DFT results

1. CdHgS4Zn2 (space group Cm), at 6 GPa: SevenNet-0 (machine-learned potential) (remark: without LO-TO splitting) maximum zone-center phonon frequency (no LO-TO splitting) 316 1/cm
2. Al3AsSb2 (space group Cm): PBEsol (remark: without LO-TO splitting) maximum zone-center phonon frequency (no LO-TO splitting) 344 1/cm